DFT results

Compound & System & Method & Remark & Distance from the Si atom to its nearest neighbour, O (charge 0) [Å] & Displacement of the Si atom from the lattice site (charge 0) [Å] & Distance from the Si atom to its nearest neighbour, Ti (charge -2) [Å] & Displacement of the Si atom from the lattice site (charge -2) [Å] \\
\hline
rhombohedral barium titanate & Si_O center & HSE06 hybrid DFT & this charge state isn't settled & 1.74 & 0.43 & 2.24 & 0.08 \\